Simulation summary

Crystal, System, Method, Remark, W 4f7/2 core-electron binding energy (CEBE) from EF on a scale anchored to one measured line [eV], Binding energy offset of the tungsten 4f7/2 photoemission peak from the substrate's own peak [eV], W 4f7/2 BE shift from the substrate line (initial-state part only) [eV], Final-state component of the W 4f7/2 CLS (referenced to the substrate line) [eV]
bare W(110), "surface W atom (bonded to 10 W, and to 2 C of the adsorbate; 0.1 Å above the adsorbate-free surface's top heavy atom; one of 2 alike) beside the adsorbed product of the step RuCp2 → Ru(C5H5)* + C5H5*, coverage 0.88 per nm²", r2SCAN ΔSCF on r2SCAN+rVV10 geometries, "its lab check passed, but had no case like this; the product may have lower forms", 31.29, -0.10, -0.02, -0.08